| Formula | System | Theory | Remark | Result |
|---|---|---|---|---|
| clean aluminum (111) surface | reaction OMe* → H2C=O* + H* (ligand's decomposition on a metal; following MeOH → OMe* + H), surface supercell of 1.10 nm² | rev-vdW-DF2//r²SCAN+rVV10 | - | activation barrier 1.86 eV; reverse barrier 1.03 eV |
| amorphous SiO₂ surface with an OH density of 4.1 nm⁻² | reaction O-H* + O-Cu(dmap)* → (O)2Cu* + Hdmap (later ligand exchange; following O-H* + Cu(dmap)2 → O-Cu(dmap)* + Hdmap; the grafted Cu is bonded to one O of the surface; dmap = 1-dimethylamino-2-propoxo), surface supercell of 1.45 nm² | HSE06-D3(BJ)//r²SCAN+rVV10 | r2SCAN+rVV10 missed its lab check on barriers; may be largely strain; one patch of a glass that a learned potential made | activation barrier (from the start of the path) 0.20 eV; reverse barrier (from the adsorbed products) 0.41 eV; overall barrier (largest rise from any state to a later one, desorption included) 2.88 eV |
| Si(110):H (1 H per top Si) | etch step (*Si)(*SiH)2Si• + CHF3(g) → (*Si)(*SiH)2SiF + CHF2(g) (the dangling bond taking F from CHF3), in-plane cell area of 1.25 nm² | RPBE//r²SCAN+rVV10 | r2SCAN+rVV10 missed its lab check on barriers; semilocal DFT tends to lower or remove radicals' barriers | activation barrier (from the adsorbed state) 1.08 eV; transition-state energy (relative to the separated reactants) 1.18 eV; reverse barrier (from the adsorbed products) 1.37 eV; overall barrier (largest rise from any state to a later one, desorption included) 1.18 eV |
| β-Si3N4(0001) with 6.0 NH2 and 6.0 NH per nm² | reaction N-SiH2(NEt2)* + NH2 → N-SiH2(NH2)* + NEt2 (ligand's substitution by a radical; following N-H* + SiH2(NEt2)2 → N-SiH2(NEt2)* + HNEt2; the grafted Si is bonded to one NH of the surface), 1.50 nm² cell | RPBE//r²SCAN+rVV10 | not checked against measurements | activation barrier (from the start of the path) 0.45 eV; transition-state energy (relative to the separated reactants) 0.45 eV; reverse barrier (from the adsorbed products) 1.07 eV; overall barrier (largest rise from any state to a later one, desorption included) 0.45 eV |
| clean GaAs(111)B(2×2) slab | reaction GaCl3(g) → GaCl2* + Cl* (dissociative adsorption) at two atoms of one trimer (bare As and bare As), surface supercell of 1.66 nm² | RPBE//r²SCAN+rVV10 | r2SCAN+rVV10 missed its lab check on barriers | activation barrier (from the adsorbed state) 1.19 eV; transition-state energy (relative to the separated reactants) 1.22 eV; reverse barrier 0.69 eV |
| a-AlF₃ | ligand transfer F* + Hacac → acac* + HF, which hands acac to a top Al atom (originally bonded to 5 F), cell area 1.39 nm² | ωB97M-V//r²SCAN+rVV10 | r2SCAN+rVV10 missed its lab check on barriers; a higher saddle may lie on the way; a lower path may exist; one site of one small amorphous model; the barrier may be largely the molecule's release from another site | activation barrier (from the adsorbed state) 1.64 eV; transition-state energy (relative to the separated reactants) -0.55 eV; reverse barrier (from the adsorbed products) 0.50 eV |
| clean r-TiO₂(110) | reaction NH3 → NH2* + H* (dissociative adsorption), surface supercell of 1.15 nm² | HSE06-D3(BJ)//r²SCAN+rVV10 | r2SCAN+rVV10 missed its lab check on barriers; sensitive to the slab's thickness | activation barrier (from the adsorbed state) 0.76 eV; transition-state energy (relative to the separated reactants) -0.66 eV; reverse barrier 0.07 eV |
| 4H-SiC(0001) with a monolayer of H (one on each outermost Si atom) | etch step (*C)3Si• + NF3(g) → (*C)3SiF + NF2(g) (the dangling bond taking F from NF3), in-plane cell area of 0.98 nm² | HSE06-D3(BJ)//r²SCAN+rVV10 with a ωB97M-V cluster correction | r2SCAN+rVV10 missed its lab check on barriers; on the hexagonally stacked one of this polytype's two terraces; semilocal DFT tends to lower or remove radicals' barriers | activation barrier (from the adsorbed state) 0.28 eV; transition-state energy (relative to the separated reactants) 0.17 eV; reverse barrier (from an intermediate) 4.55 eV; overall barrier (largest rise from any state to a later one, desorption included) 0.28 eV |